DFT results

r²SCAN + SOC + Boltzmann transport with a constant mean free path gives FeB-type NiY (r2SCAN-relaxed structure, b < c < a) (remark: the same calculation in r2SCAN missed its lab check; a component's sign depends on the scattering that is assumed; so anisotropic that a polycrystal's value can lie far from the mean) a normal Hall coefficient at 295 K (low field along a, negative for n-type conduction) of -0.454 ×10⁻¹⁰ m³/C, an ordinary Hall coefficient for B ∥ b and ωcτ ≪ 1 at 295 K (RH < 0 for electrons) of -0.844 ×10⁻¹⁰ m³/C, an initial slope dρ_H/dB of the ordinary Hall resistivity at 295 K for B ∥ c (negative if electron-like) of 1.56 ×10⁻¹⁰ m³/C and a low-field ordinary Hall constant at 295 K, averaged over field directions (positive if hole-like) of 0.087 ×10⁻¹⁰ m³/C.
LAK + Boltzmann transport with a constant mean free path predicts that AuNi3Si6 (R-3m) (relaxed using the r2SCAN functional) (remark: the same calculation in r2SCAN missed its lab check; so anisotropic that a polycrystal's value can lie far from the mean) has a normal Hall coefficient at 295 K (low field along a, negative for n-type conduction) of 2.67 ×10⁻¹⁰ m³/C, an initial slope dρ_H/dB of the ordinary Hall resistivity at 295 K for B ∥ c (negative if electron-like) of 2.30 ×10⁻¹⁰ m³/C and a low-field ordinary Hall constant at 295 K, averaged over field directions (positive if hole-like) of 2.55 ×10⁻¹⁰ m³/C.
r²SCAN + SOC + Boltzmann transport with a constant relaxation time gives Ga2RuLi (Fm-3m) (relaxed using the r2SCAN functional) (remark: the same calculation in r2SCAN missed its lab check on Hall coefficients for a constant mean free path; the mean Hall coefficient's sign depends on the scattering that is assumed) an ordinary Hall coefficient R0 in the weak-field limit at 295 K (negative for electron-like carriers) of 0.525 ×10⁻¹⁰ m³/C.
r²SCAN + Boltzmann transport with a constant relaxation time predicts that full-Heusler SnTiNi2 (relaxed using the r2SCAN functional) (remark: this method missed its lab check on Hall coefficients for a constant mean free path; the lattice has imaginary phonons at 295 K in one or more functionals) has an ordinary Hall coefficient R0 in the weak-field limit at 295 K (negative for electron-like carriers) of 1.81 ×10⁻¹⁰ m³/C.
PBEsol + Boltzmann transport with a constant mean free path predicts that Sr2GeN2 (Cmce) (r2SCAN structure, axes a < b < c) (remark: the same calculation in r2SCAN missed its lab check; its Fermi surface is small, so slight doping could change this greatly; the mean Hall coefficient's sign depends on the scattering that is assumed; so anisotropic that a polycrystal's value can lie far from the mean) has a normal Hall coefficient at 295 K (low field along a, negative for n-type conduction) of 108 ×10⁻¹⁰ m³/C, an ordinary Hall coefficient for B ∥ b and ωcτ ≪ 1 at 295 K (RH < 0 for electrons) of 33.4 ×10⁻¹⁰ m³/C, an initial slope dρ_H/dB of the ordinary Hall resistivity at 295 K for B ∥ c (negative if electron-like) of -435 ×10⁻¹⁰ m³/C and a low-field ordinary Hall constant at 295 K, averaged over field directions (positive if hole-like) of -97.9 ×10⁻¹⁰ m³/C.
HSE06 + Boltzmann transport with a constant mean free path gives SrPtIn2 (Cmcm) (r2SCAN structure, axes a < c < b) (remark: the same calculation in r2SCAN missed its lab check) a normal Hall coefficient at 295 K (low field along a, negative for n-type conduction) of -4.31 ×10⁻¹⁰ m³/C, an ordinary Hall coefficient for B ∥ b and ωcτ ≪ 1 at 295 K (RH < 0 for electrons) of 2.36 ×10⁻¹⁰ m³/C, an initial slope dρ_H/dB of the ordinary Hall resistivity at 295 K for B ∥ c (negative if electron-like) of -1.51 ×10⁻¹⁰ m³/C and a low-field ordinary Hall constant at 295 K, averaged over field directions (positive if hole-like) of -1.15 ×10⁻¹⁰ m³/C.
HSE06 + Boltzmann transport with a constant relaxation time gives CuHfSi (Pnma) (r2SCAN-optimized geometry with lattice parameters b < a < c) (remark: the same calculation in r2SCAN missed its lab check on Hall coefficients for a constant mean free path) a normal Hall coefficient at 295 K (low field along a, negative for n-type conduction) of 4.11 ×10⁻¹⁰ m³/C, an ordinary Hall coefficient for B ∥ b and ωcτ ≪ 1 at 295 K (RH < 0 for electrons) of 3.97 ×10⁻¹⁰ m³/C, an initial slope dρ_H/dB of the ordinary Hall resistivity at 295 K for B ∥ c (negative if electron-like) of 3.08 ×10⁻¹⁰ m³/C and a low-field ordinary Hall constant at 295 K, averaged over field directions (positive if hole-like) of 3.72 ×10⁻¹⁰ m³/C.
LAK + Boltzmann transport with a constant mean free path predicts that CsCl-type AuMg (relaxed using the r2SCAN functional) (remark: the same calculation in r2SCAN missed its lab check) has an ordinary Hall coefficient R0 in the weak-field limit at 295 K (negative for electron-like carriers) of -0.387 ×10⁻¹⁰ m³/C.